Simulation summary

InAl3N4 (Amm2) by B1WC → computed direct gap Eg,dir 3.115 eV
Zn2SnGeP4 (I-4) by HSE06 hybrid DFT → computed direct gap Eg,dir 2.021 eV
InAl3Sb4 (Pmm2), uniaxial strain ∥ [100]: -1.6% by HSE06 hybrid DFT → computed direct gap Eg,dir 1.544 eV
CdAlAsSe (R3m), (0001) plane strained biaxially by -1% by HSE06 hybrid DFT → computed direct gap Eg,dir 1.969 eV
GeTe2 (Fdd2) by DD-r²SCANH → computed direct gap Eg,dir 1.524 eV
Cd2HgZnS4 (P-4m2), fixed Cd2HgZnSe4 cell by GLLB-SC → computed direct gap Eg,dir 1.339 eV
MgB2GeN4 (I-42m) by B3LYP → computed direct gap Eg,dir 5.095 eV
KNaIn2Br4 (P2/m) by r2SCAN meta-GGA → computed direct gap Eg,dir 2.779 eV
HgBe4SSe4 (R3m) by HSE12s → computed direct gap Eg,dir 1.614 eV, harmonic average of the effective mass of holes over crystal directions 0.499 m0
HgBe3S2Se2 (Pmm2), +1.6% biaxial strain in the (001) plane, other dimensions held by GW (G0W0 from PBE) → computed direct gap Eg,dir 2.438 eV
CsPbBiBr6 (P312) by TASK → computed direct gap Eg,dir 4.518 eV
CsAuZrF6 (C2) by HSE06 hybrid DFT → computed direct gap Eg,dir 3.637 eV